Simulation summary

Within hybrid DFT (HSE06), a Se₂SnTa(112̄0) slab (space group No. 194) (film thickness 5.1 Å) is found to have a density of states within about 0.2 eV of the Fermi energy of 0.427 states/eV per atom.
Within DFT (r2SCAN), the (001) surface of AuSn2 (space group C2/c) (8.6 Å film) is found to have a density of states within about 0.2 eV of the Fermi energy of 0.489 states/eV per atom.